DFT results

- Mo2CrPd8 intermetallic in C2/m: r²SCAN maximum spin moment within an atomic sphere 3.42 μB
- lithium manganese bromide Li6MnBr8 in Fm-3m: r2SCAN+U maximum spin moment within an atomic sphere 4.56 μB